{"formula": "CdMn5S6", "sg": "C2/m", "xc": "MACE-MPA-0 (machine-learned potential)", "remark": "not the ground state; without LO-TO splitting", "top zone-centre optical mode [cm-1]": 265}
{"formula": "BN", "case": "sheet", "xc": "PBEsol+D3(BJ)", "remark": "without LO-TO splitting", "top zone-centre optical mode [cm-1]": 1371}